According to HSE06 on r2SCAN geometries, Co_i at the core of the undissociated 60° dislocation in silicon [Fd$\bar{3}$m, #227] (Burgers vector 1/2⟨110⟩, line along ⟨110⟩, glide plane (111), core structure: glide set, with a 5/7 ring and its core atoms paired along the line, one defect per 15.4 Å of line) (remark: the same calculation in r2SCAN missed its lab check) has a binding energy to the dislocation (positive if they attract, charge +1) of 0.22 eV and a binding energy to the dislocation (positive if they attract, charge 0) of 0.60 eV. According to PBE0-D4//rev-vdW-DF2, OsF$_6$ in solid form (molecular crystal, space group Pnma, Z = 4) (remark: the same calculation in rev-vdW-DF2 missed its lab check on differences between like compounds; the crystal's electronic state is unsure; a free molecule's electronic state is unsure) has a static sublimation energy (no vibrations) of 38.3 kJ/mol, a sublimation enthalpy at 298 K of 32.5 kJ/mol and a D4 dispersion part of the static sublimation energy of 45.3 kJ/mol.